Calculated properties

| formula | system | functional | heat of solution of Ir on Ru's site [eV] | heat of solution of Ir on Ru's site at saturation [eV] | change of volume by one atom of Ir on Ru's site [Å³] | binding energy of Ir on Ru's site with a vacancy [eV] |
|---|---|---|---|---|---|---|
| CsCl-type TiRu | dilute Ir impurity | r2SCAN | -2.03 | -0.12 | 0.6 | 0.22 |